Simulation summary

HSE06+D3(BJ) gives monoclinic As₂SSe₂ in C2/m, no. 12 a CBM effective mass of 0.17 m₀.
r²SCAN+D3(BJ) gives trigonal SiP₂O₆F₂ in P3̄, no. 147 a CBM effective mass of 0.54 m₀.
rev-vdW-DF2 gives K4Cu2AsSb in Amm2 a CBM effective mass of 0.28 m₀.
N12 predicts that triclinic C₄H₈N₃O₄As in P1, no. 1 (under 2 GPa pressure) (remark: doubtful) has a CBM effective mass of 2.55 m₀.
LDA gives triclinic C₆H₆I₂N₂O in P1̄, no. 2 (remark: doubtful) a CBM effective mass of 3.05 m₀.
PBEsol gives trigonal Pb₂CdBeSe₄ in P3m1, no. 156 a CBM effective mass of 0.69 m₀.
r²SCAN+rVV10 gives triclinic C₄H₁₆B₅NO₁₁ in P1, no. 1 (under biaxial strain of -1.5% in the (001) plane) a CBM effective mass of 0.71 m₀.
r²SCAN+rVV10 predicts that MnZr3O8 in R-3m has a CBM effective mass of 0.66 m₀.
rev-vdW-DF2 gives tetragonal SbH₄Br in P4/nmm, no. 129 a CBM effective mass of 0.46 m₀.
HSE06+D3 gives triclinic C₁₁H₁₃ClN₂O in P1̄, no. 2 (+1% uniaxial deformation along [100]) (remark: doubtful) a CBM effective mass of 4.76 m₀.
r²SCAN+D3(BJ)-ATM gives triclinic C₄H₆N₄O₃S₂ in P1̄, no. 2 a CBM effective mass of 3.05 m₀.
PBEsol gives monoclinic Sc₃BiSeS₅ in P2₁/m, no. 11 a CBM effective mass of 1.13 m₀.
rVV10 gives triclinic C₁₁H₁₅CuCl₂N₂O₂ in P1, no. 1 (keeping the C₁₁H₁₅AuCl₂N₂O₂ lattice) (remark: doubtful: the cell isn't fully relaxed) a CBM effective mass of 5.94 m₀.
r2SCAN predicts that orthorhombic silver thioaluminate (AgAlS₂) in Pna2₁, no. 33 (+3% strain along [001], no Poisson relaxation) has a CBM effective mass of 0.24 m₀.
rev-vdW-DF2 predicts that Hf4SnS9Se in P3m1 (at 4 GPa) (remark: doubtful: the gap is so narrow that the bands may be inverted) has a CBM effective mass of 0.48 m₀.
LDA gives C2N4O4S3 in C2/c a CBM effective mass of 3.21 m₀.
sX-LDA gives RbHg2ScTe4 in I222 (+1.5% shear strain between [010] and [100]) a CBM effective mass of 0.45 m₀.
PBEsol predicts that monoclinic Al₈PAs₃Sb₄ in C2, no. 5 (-1.5% uniaxial deformation along [010]) has a CBM effective mass of 0.33 m₀.
TASK predicts that cubic Rb₂SiH₆ in Fm3̄m, no. 225 has a CBM effective mass of 0.47 m₀.
HSE06+D3 predicts that monoclinic C₁₂H₁₄N₄O₂ in P2₁/c, no. 14 (under 4.5 GPa pressure) has a CBM effective mass of 1.82 m₀.
HSE06 gives cubic GeHfO₃ in Pm3̄m, no. 221 (under 6 GPa pressure) a CBM effective mass of 0.29 m₀.
WC predicts that rhombohedral Mg₂GaVO₆ in R3, no. 146 (keeping the Mg₂InVO₆ lattice) has a CBM effective mass of 1.03 m₀.
mBJ gives trigonal CsHgTlCl₆ in P312, no. 149 (+3% strain along [112̄0], no Poisson relaxation) a CBM effective mass of 2.31 m₀.
WC predicts that cubic potassium metaniobate (under 4 GPa pressure) has a CBM effective mass of 0.38 m₀.